Computed values

yttrium platinum aluminum germanide Y2Pt3AlGe4 in P-4m2, Si_Ge (site 3 of 3), substitution level 1/16
functional: AM05
remark: doubtful: it includes the strain energy of another functional's geometry
substitutional energy: -0.54 eV

cubic Sc2O3, Ca_Sc (site 1 of 2), substitution level 1/16
functional: r²SCAN-L
remark: doubtful: it includes the strain energy of another functional's geometry
substitutional energy: 4.03 eV

GaAl3B2P6 in C2, Se_P (next to 2 Al and 2 B), substitution level 1/18
functional: DFT-HSE06
remark: doubtful: it includes the strain energy of another functional's geometry
substitutional energy: 0.84 eV

ordered Hf0.5Ti0.5Mn2 in F-43m, Mo_Ti, substitution level 1/4
functional: revTPSS
remark: doubtful: it includes the strain energy of another functional's geometry
substitutional energy: 0.95 eV

HfZrCTe in P-3m1, Ti_Hf, substitution level 1/8
functional: PET-MAD-S 1.6 (machine-learned potential)
substitutional energy: 0.33 eV

Mo5Ge3C in P6_3/mcm, W_Mo (8-fold site), substitution level 1/20
functional: DFT-r2SCAN
substitutional energy: 0.63 eV

1T-SnSe2, Be_Sn, substitution level 1/9
functional: r²SCAN+rVV10
substitutional energy: 2.23 eV

HgGa4Sb4Se in R3m, Zn_Ga (site 4 of 4), substitution level 1/16
functional: DFT (LDA)
remark: doubtful: it includes the strain energy of another functional's geometry
substitutional energy: 0.41 eV

bcc Ta, Cr_Ta, substitution level 1/32
functional: DFT-r2SCAN
substitutional energy: 0.60 eV

cesium bismuth bromide CsBi2Br7 in P-1, Pb_Bi (site 2 of 2), substitution level 1/8
functional: SevenNet-0+D3(BJ) (machine-learned potential)
substitutional energy: -0.04 eV

BaAg2SnS2Se2 in C2, I_Se, substitution level 1/8
functional: DFT-HSE06
remark: doubtful: it includes the strain energy of another functional's geometry
substitutional energy: 1.38 eV

copper zinc rhodium oxide CuZnRhO4 in Imma, Cd_Zn, substitution level 1/4
functional: DFT-PBEsol
substitutional energy: 0.87 eV